| Crystal | Space group | System | measured | Theory | Remark | Result |
|---|---|---|---|---|---|---|
| Ga2Ti4CN | P-3m1 | - | - | PET-MAD-S 1.6 (machine-learned potential) | - | formation energy -1.12 eV per atom |
| Mg2CdZnO4 | R-3m | - | - | PBEsol | - | average electron effective mass 0.25 mₑ |
| GaCsS2-mC16 | - | - | - | r2SCAN | without LO-TO splitting | ω_max(Γ) 390 cm^-1 |
| SrAu2Sn | R-3m | - | - | SevenNet-0 (machine-learned potential) | - | average volume per atom 26.2 Å³ per atom |
| TlK2Cl3 | Immm | +0.5% (100) biaxial strain | - | HSE06 | - | longest center-to-vertex distance in the Tl coordination polyhedron 3.255 angstrom; out-of-plane strain ε_⊥ for the (100) orientation -0.427 % |
| SnHgCu2STe3 | Cm | at p = 1.5 GPa | - | r2SCAN | - | mean density of states in a window of roughly ±0.2 eV centred on E_F 0.053 states/eV per atom |
| ScLiTe2 | R-3m | - | - | PBEsol | - | single-crystal elastic constant C13 21.95 GPa; single-crystal elastic constant C33 59.56 GPa; single-crystal elastic constant C44 22.04 GPa; Poisson's ratio ν_H in the Hill approximation 0.239; polycrystalline longitudinal elastic wave velocity v_l 3.745 km s⁻¹; polycrystalline transverse sound velocity 2.192 km s⁻¹ |
| Cs2AgPbF6 | Fm-3m | - | - | r2SCAN | - | average volume per atom 19.6 Å³ per atom |
| AlAu6Mo | P4/mmm | - | - | EAM (force field) | not the ground state | G_H 24.91 GPa; isotropic Young's modulus in the Voigt–Reuss–Hill (VRH) scheme 70.59 GPa; single-crystal elastic constant C11 159.2 GPa; single-crystal elastic constant C12 128.1 GPa; single-crystal elastic constant C13 135.5 GPa; single-crystal elastic constant C33 161.2 GPa |
| PdY | Cmcm | uniaxial strain ε = +2.4% along [010] | - | TPSS | - | mean density of states in a window of roughly ±0.2 eV centred on E_F 0.715 states/eV per atom; average Fermi velocity 4.598 10⁵ m/s |
| SnZn3SeTe3 | P4/mmm | - | - | PET-OMAD-S (machine-learned potential) | - | single-crystal elastic constant C44 23.78 GPa; Poisson's ratio ν_H in the Hill approximation 0.290; polycrystalline longitudinal elastic wave velocity v_l 3.648 km s⁻¹; polycrystalline transverse sound velocity 1.984 km s⁻¹; θ_D^el 228.6 K |
| CGeSi | C2/m | - | - | PET-OMat-S (machine-learned potential) | - | average volume per atom 14.6 Å³ per atom |
| pyrochlore V2Lu2O7 | Fd-3m | - | - | PBEsol+DMFT | - | long-time d-shell moment in the paramagnet (maximum over sites) 0.986 μB; largest instantaneous d-shell moment m_inst 1.523 μB |
| Mg2Zn2SeTe3 | P-4m2 | - | - | MACE-MPA-0 (machine-learned potential) | - | formation energy -0.72 eV per atom |
| LaAsO4 | I4_1/amd | - | - | PBEsol | - | static ε_r 11.2 |
| W3SSe5 | P3m1 | cell parameters taken from Zr3SSe5 | - | r²SCAN+rVV10 | - | mean density of states in a window of roughly ±0.2 eV centred on E_F 0.624 states/eV per atom |
| thortveitite-type Sc2Si2O7 | - | (001) plane strained biaxially by +2.4%, remaining dimensions unchanged | unstrained Sc2Si2O7 (C2/m): refractive index 1.754 (at 589 nm, least principal value) | PBEsol | - | lowest zone-center optical phonon frequency (negative if imaginary) 139.0 cm^-1; ε_∞ (isotropic average) 3.614; long-wavelength refractive index n_∞ averaged over polarisation directions 1.901 |
| CdAg2GeSe2Te2 | C2 | - | - | SevenNet-0 (machine-learned potential) | without LO-TO splitting | ω_max(Γ) 225 cm^-1 |
| FeNi2Ge | Fm-3m | - | - | r2SCAN | - | average volume per atom 11.7 Å³ per atom |
| RuOsAs4 | P2/m | - | - | PBEsol | - | θ_D^el 453.4 K |
| Sn3Ge3SiC | Pm | - | - | optB86b-vdW | doubtful: it includes the strain energy of another functional's geometry | formation energy 0.40 eV per atom |
| Au5W | Cmmm | - | - | PBEsol | - | B_0 196 GPa |
| AlInAgZr | Pmmm | - | - | PBEsol | - | room-temperature resistivity 13.8 μΩ-cm |
| Ga2CoRh3 | P-3m1 | - | - | LDA | - | magnetization M 0.45 μ_B/atom |